Computed values

We ran r²SCAN on HfOsSi (Pnma, No. 62) and found that its magnetic moment is 0.0 μ_B/atom.
We ran PBE on CoAl2Si (P42/mnm, No. 136) and found that its magnetic moment is 0.0 μ_B/atom.
We ran r²SCAN on Lu3HgC (Pm-3m) and found that its magnetic moment is 0.1 μ_B/atom.
We ran r2SCAN+U+rVV10 on WCl2F3 (Cm, No. 8) and found that its magnetic moment is 0.0 μ_B/atom.
When TiSn2O6 (P42/mnm, No. 136) is calculated with PBE, the magnetic moment is 0.0 μ_B/atom.
We ran r2SCAN+U on Rb4Mn3Cl12 (Im-3m) and found that its magnetic moment is 0.7 μ_B/atom.
We ran r2SCAN+D4 on lutetium oxychloride (Pmmn, No. 59) and found that its magnetic moment is 0.0 μ_B/atom.
We ran r²SCAN on Ti6MoIr (Pm-3, No. 200) and found that its magnetic moment is 0.0 μ_B/atom.
When NiCrOF5 (P1, No. 1) is calculated with r2SCAN+U, the magnetic moment is 0.0 μ_B/atom.
We ran r²SCAN on Li4SrP2 (R-3m, No. 166) and found that its magnetic moment is 0.0 μ_B/atom.
When BaAl2O4 (R-3) is calculated with r²SCAN, the magnetic moment is 0.0 μ_B/atom.
We ran r²SCAN on TaNi2Ir (Cmcm, No. 63) and found that its magnetic moment is 0.0 μ_B/atom.
As measured, Pd2MnSb (Fm-3m) has a saturation moment per atom of 1.1 μB (L2_1 Heusler). We ran r²SCAN on Heusler Pd2MnSb (Fm-3m, No. 225) and found that its magnetic moment is 1.1 μ_B/atom.
We ran rev-vdW-DF2 on BaPb2P2 (P63/mmc, No. 194) and found that its magnetic moment is 0.0 μ_B/atom.
When NaLi4F5 (I4/mmm, No. 139) is calculated with r²SCAN, the magnetic moment is 0.0 μ_B/atom.
We ran r²SCAN on KTlAl2O4 (R3) and found that its magnetic moment is 0.0 μ_B/atom.